formula & symmetry & case & method & remark & sole stable charge state [e] \\
\hline
AlIn3As4 & P-43m & vanadium dopant on an aluminum site, chemically ordered alloy & hybrid DFT (HSE06) & this method missed its lab check & 0.00 \\